Task: estimate the hybrid DFT (HSE06) result for C$_{\mathrm{i}}$ in c-boron nitride (in the lowest form on its migration path) (remark: not checked against measurements).
Answer: defect relaxation volume in charge state +2 at E$_{F}$ = E$_{VBM}$ 10.8 Å³ and trace of the relaxation volume tensor for q = +2, E$_{F}$ at the CBM 11.9 Å³

Task: estimate the CCSD(T)//ωB97X-D3(BJ) result for the reaction GeHI$_{3}$(g) + e⁻ → GeHI$_{2}$(g) + I⁻(g) (remark: not checked against measurements).
Answer: thermodynamic threshold (T = 0 K) -0.44 eV

Q: What does DFT (LDA) give for a 3-layer stack of GaS in AbbA BccB CbbC stacking (sites lettered from the bottom, anions in capitals) (remark: not checked against measurements)?
A: The avg. ESP at layer 2 atoms minus avg. ESP at layer 1 atoms (bottom-up numbering) is -18.3 mV and the avg. ESP at layer 3 atoms minus avg. ESP at layer 2 atoms (bottom-up numbering) is -5.3 mV.

Q: What does harmonic transition-state theory on RPBE//rev-vdW-DF2 give for the reaction CH3N(C)CH3* + O* → CH3N(C)CH2* + OH* on W(110)?
A: The log10 of the forward rate constant in site⁻¹ s⁻¹ at 200 °C and unit coverages is -2.8, the log10 of the forward rate constant in site⁻¹ s⁻¹ at 300 °C and unit coverages is -0.2, the log10 of the forward rate constant in site⁻¹ s⁻¹ at 400 °C and unit coverages is 1.7 and the log10 k$_{b}$ (s⁻¹ per site, unit coverages) at 300 °C is 9.0.

Task: estimate the CCSD(T)//ωB97X-D3(BJ) result for H-atom loss on electron ionization of gaseous SiHClBr (products: SiClBr⁺ + H + 2 e⁻) (remark: not checked against measurements).
Answer: thermodynamic threshold (T = 0 K) 11.43 eV

Q: What does HISS give for interstitial H in amorphous InGaZnO4 of low density (5.53 g/cm³) (168-atom sample no. 5, Fermi level at the conduction band minimum, against ½H2) (remark: a learned potential made the glass; not checked against measurements; includes a lasting rearrangement of the glass)?
A: The defect formation energy at the lowest-energy site (q = -1, OH beside two trapped electrons) is -0.74 eV.

Task: estimate the DFT (r2SCAN) result for Y$_{\mathrm{Zn}}$ in ZnSe (zinc selenide).
Answer: QTAIM charge of the Y atom with the defect in the +1 charge state 1.93 e

Q: What does r2SCAN+rVV10 give for the reaction Si-N + H2S → Si-SH + H-N of one molecule with one Si-N bond in hydrogenated amorphous silicon nitride (SiN:H) with 20% H (modelled as Si44N62H26) (at one 1.79 Å bond picked for a low transition state, with the attacked Si bonded to 1 H and 3 N, and the leaving N to 1 H and 2 Si at angles of 119° and 126° to the bond) (remark: barely checked against measurements; the glass is a bond-switching model; probably about 0.2 eV too low, to judge by coupled cluster on molecules; includes a lasting rearrangement of the glass)?
A: The E$_{TS}$ (vs. free gas + empty glass) is 0.44 eV.

Task: estimate the DFT (r2SCAN) result for an O atom (bonded to 3 In at 2.08 to 2.12 Å) in amorphous phase of In-Ga-Zn-O with 2:1:1 cation stoichiometry (defect-free, quenched sample 5) (remark: such values missed their lab check; a learned potential made the glass).
Answer: ¹⁷O quadrupole coupling C_Q (eQV_zz/h) 5.52 MHz and electric field gradient asymmetry parameter 0.06

Q: What does r2SCAN on r2SCAN+rVV10 geometries give for a surface O atom (bonded to H and Zn, and to In of the adsorbate; donating an H bond to O; 0.6 Å above the adsorbate-free surface's top heavy atom; one of 2 alike) beside reacted InMe3 (split into C2H6In (on O) and CH3 (on Zn)) on hydroxyl-terminated wurtzite ZnO(0001) with bridging OH at a surface density of 5.6 nm⁻² (coverage 0.92 per nm²) (remark: the slab has an unscreened polarization field; other products may be lower)?
A: The atoms-in-molecules (AIM) charge on O in the ground state is -1.32 e and the Bader charge on O in the core-hole state, including the charge of the hole is -1.02 e.

Task: estimate the r2SCAN on HSE06 geometries result for O$_{\mathrm{i}}$ in α-quartz silica (charge +1, spin 1/2, about C1 symmetry, nucleus: Si with 4 O at 1.58 to 1.77 Å, 2.65 Å from the atom with the most spin) (remark: the isotropic part lacks core polarization).
Answer: ²⁹Si a$_{iso}$ 15.3 MHz and b(²⁹Si) (A∥ = a + 2b) -0.47 MHz

Q: What does r2SCAN-D4//PBE0-D3(BJ) give for the gas-phase reaction Ir(EtCp)(CO)2 → Ir(EtCp)(CO) + CO (remark: not checked against measurements; a ground state's spin is unsure)?
A: The enthalpy change for the reaction at 298 K is 297.8 kJ/mol.

Task: estimate the rev-vdW-DF2 on r2SCAN+rVV10 geometries result for one indium atom on an unsupported, defect-free monolayer of 1H-MoS$_{2}$ (remark: the same calculation in r2SCAN+rVV10 missed its lab check).
Answer: E$_{b}$ at the lowest-energy site, relative to the free atom (positive = bound) 1.27 eV and penetration transition-state energy vs. free atom 5.68 eV

Task: estimate the ωB97X-D3(BJ) result for gaseous AlCl3(NMe3)⁻ (doublet, in loosely held pieces, anion of: trichloro(trimethylamine)aluminium).
Answer: Hirshfeld charge on Al 0.39 e, algebraically smallest Hirshfeld charge of an individual chlorine atom -0.35 e, maximum Hirshfeld atomic charge q$_{max}$(Cl) -0.32 e, Hirshfeld spin on Al 0.01 and integrated spin density on each Cl atom (Hirshfeld partitioning) 0.00

Q: What does PBE0-D3(BJ)//ωB97X-D3(BJ) give for the gas-phase ion-pair formation e⁻ + InMe2(OCH2CF3) → InMe2⁺ + OCH2CF3⁻ + e⁻ (remark: not checked against measurements)?
A: The thermodynamic threshold (T = 0 K) is 6.97 eV.

Q: What does r2SCAN+rVV10 on r2SCAN geometries give for an Cu atom dissolved interstitially in amorphous MgSiO$_{3}$ (charge -1, Fermi level at mid-gap, mean over cells' lowest sites) (remark: not checked against measurements; a learned potential made the glass)?
A: The formation energy with μ_Cu = E(bulk Cu) is 3.19 eV and the E$_{sol}$ vs. isolated Cu atom is -0.94 eV.

Task: estimate the r2SCAN+rVV10//rev-vdW-DF2 result for the reaction Cu(hfac)(vtms)* + O* → Cu(CF3C(O)CC(CF3)O)(vtms)* + OH* on Cu(111) (hfac: hexafluoroacetylacetonate, vtms: vinyltrimethylsilane, SiC5H12) (remark: this method puts whole depositions too far uphill).
Answer: reaction energy with each species adsorbed separately -0.35 eV

Q: What does BEEF-vdW on rescaled rev-vdW-DF2 geometries give for one Ge atom replacing one Sc atom 4.8 Å under the Sc-terminated (010) face of ScSi (axes c < a < b) (remark: the same calculation in rev-vdW-DF2 missed its lab check on pure metals; run without spin, though it may be magnetic)?
A: The ΔE$_{sub}$ (Ge from Ge(s), Sc to Sc(s)) is 3.17 eV.

Q: What does r2SCAN+rVV10 give for [AlMe2(OiPr)]2 adsorbed on hydroxylated α-Al2O3(0001), with 15.3 bridging OH per nm² (coverage 0.73 per nm², intact) (remark: not checked against measurements)?
A: The adsorption energy (negative if bound) is -0.91 eV.

Task: estimate the HSE06 on r2SCAN+rVV10 geometries result for polar orthorhombic Hf$_{0.5}$Zr$_{0.5}$O$_{2}$ (space group 29) with a cation-site Ce fraction of 3.12% (stress-free, one quasi-random Zr16Hf15CeO64 cell) (remark: not checked against measurements).
Answer: computed energy gap (counting any defect levels) 4.05 eV

Q: What does DFT (r2SCAN) give for an In atom (bonded to 5 O; 3.78 Å from the defect) at an O vacancy holding one H (charge -1; as H on metal; the missing O was bonded to 1 In, 1 Ga and 2 Zn; nearest metals In at 1.4 Å, In at 2.1 Å, In at 2.1 Å, Zn at 3.0 Å and Ga at 3.4 Å) in amorphous phase of In-Ga-Zn-O with 4:2:3 cation stoichiometry (remark: such values missed their lab check, which had only other elements; a learned potential made the glass; metals trap two of the electrons, and in HSE06 such forms are almost never as stable as charge +1)?
A: The C_Q (e²qQ/h) of ¹¹⁵In is -185 MHz and the electric field gradient asymmetry parameter is 0.64.

Task: estimate the PBEsol on HSE06 geometries result for the F$_{\mathrm{i}}$-Au$_{\mathrm{Si}}$ associate in Si (silicon) (charge +1, spin 1/2, about Cs symmetry, nucleus: Si with 3 Si at 2.33 to 2.36 Å and 1 Au at 2.44 Å, 4.18 Å from the atom with the most spin, mean of 2 alike) (remark: rough, as it's sensitive to the k-mesh; the isotropic part lacks core polarization).
Answer: ²⁹Si a$_{iso}$ -17.0 MHz and b(²⁹Si) (A∥ = a + 2b) -7.06 MHz

Q: What does DFT (r2SCAN) give for an In atom (bonded to 5 O; 3.71 Å from the defect) at an O vacancy (charge 0; the missing O was bonded to 2 In and 1 Ga; nearest metals In at 1.7 Å, In at 1.8 Å, Ga at 2.4 Å, In at 3.0 Å and Ga at 3.4 Å) in amorphous phase of In-Ga-Zn-O with 3:2:1 cation stoichiometry (remark: not checked against measurements; a learned potential made the glass; with the core hole its sign may differ)?
A: The In 1s XPS binding energy shift (initial-state approximation) referenced to the mean of all In sites in the defect-free film is 0.31 eV and the In 1s BE shift (initial state only, same atom, defective minus pristine) is 0.14 eV.

Task: estimate the HSE06-D3(BJ)//r2SCAN+rVV10 result for the reaction N-H* + Hf(MeCp)2Me(OMe) → N-Hf(MeCp)2(OMe)* + CH4 (Hf(MeCp)2Me(OMe) = methoxo(methyl)bis(methylcyclopentadienyl)hafnium) on a-Si$_{3}$N$_{4}$ with 4.3 NH$_{2}$/nm² and 4.3 NH/nm² (1.16 nm² cell) (remark: r2SCAN+rVV10 missed its lab check on barriers; its edge-sharing tetrahedra may be unusually reactive; one patch of a glass that a learned potential made; the slab has a lower form).
Answer: E$_{a}$ from the adsorbed state 1.12 eV and saddle-point energy relative to the isolated reactants -0.08 eV